First-principles data

| Crystal | Space group | System | Functional | Result |
|---|---|---|---|---|
| Ta2V3Mn | R-3m | - | r2SCAN+rVV10 | mean density of states in a window of roughly ±0.2 eV centred on E_F 0.406 states/eV per atom |
| TiSi2-type titanium digermanide | - | - | r2SCAN+SOC | mean density of states in a window of roughly ±0.2 eV centred on E_F 0.330 states/eV per atom |
| In4Pt | #221 | in the CoIn4 lattice | SOGGA | mean density of states in a window of roughly ±0.2 eV centred on E_F 0.425 states/eV per atom |
| ZnPt2ScLa | #119 | +3% equibiaxial strain in (001), other strain components zero | r²SCAN | mean density of states in a window of roughly ±0.2 eV centred on E_F 0.725 states/eV per atom; E_strain 24.64 meV atom⁻¹; mean in-plane stress (negative in compression) 5.866 GPa |
| ZrY2P3 | #139 | -0.5% biaxial strain parallel to (001) | r2SCAN+SOC | mean density of states in a window of roughly ±0.2 eV centred on E_F 0.251 states/eV per atom; E_strain 0.935 meV atom⁻¹; mean in-plane stress (negative in compression) -1.415 GPa |
| Ba2As | I4/mmm | +3% biaxial strain in the (100) plane, other dimensions held | r²SCAN | mean density of states in a window of roughly ±0.2 eV centred on E_F 0.512 states/eV per atom; E_strain 15.39 meV atom⁻¹; mean in-plane stress (negative in compression) 2.063 GPa |
| Ag4TiY | #65 | in the YScAg4 lattice | optB88-vdW | mean density of states in a window of roughly ±0.2 eV centred on E_F 0.626 states/eV per atom; degree of spin polarisation around E_F 25.30 %; largest local magnetic moment (spin contribution) 0.829 μB |
| Ru2W2CN | #6 | - | r²SCAN | mean density of states in a window of roughly ±0.2 eV centred on E_F 0.459 states/eV per atom; direction-averaged Drude plasma frequency 3.025 eV; direction-averaged resistivity scaling figure of merit (ρ_0λ) 18.86 10⁻¹⁶ Ω m² |